Within r2SCAN meta-GGA, Al$_{4}$NAsBiSb in #6 is found to have a ρ of 4.578 g/cm^3, a mean nearest-neighbor separation of 2.291 Å, a lattice constant a of 7.395 Å, a b lattice parameter of 4.083 Å, a c-axis length of 13.20 Å and a β angle of the conventional unit cell of 106.2 deg. Mg$_{2}$HfTiO$_{6}$ in #146 was studied in r2SCAN meta-GGA, where its ρ equals 5.759 g/cm^3, its mean nearest-neighbor separation equals 1.964 Å, its lattice constant a equals 5.156 Å, its c-axis length equals 27.88 Å and its average distance from Hf to its 6 nearest neighbors equals 2.081 Å.